Simulation summary

ferrous oxide in Immm, double counting: following, bands: pbesol, kelvin: 600, wavelength: 633
functional: PBEsol+DMFT at 600 K with no U on the anions, paramagnetic, at long wavelengths
long-wave refractive index by DMFT: 2.07
observed: FeO (rock salt, Fm-3m): refractive index 2.23

Rb$_{6}$PdGe$_{2}$S$_{8}$ in C2/m
functional: rev-vdW-DF2
calculated band gap: 1.56 eV

niobium dioxide in I4$_{1}$/amd, (0 0 1) surface
functional: r²SCAN
work function: 3.32 eV

Na$_{2}$Mg$_{2}$N in R$\bar{3}$m, spin-orbit: if heavy
functional: r²SCAN
resistivity at 300 K of a square wire 8 nm wide in r2SCAN, with any correction for spin-orbit coupling: 18.8 μΩ cm